According to r2SCAN+rVV10, NiC (space group P-3m1) has a formation energy per atom of 0.17 eV per atom.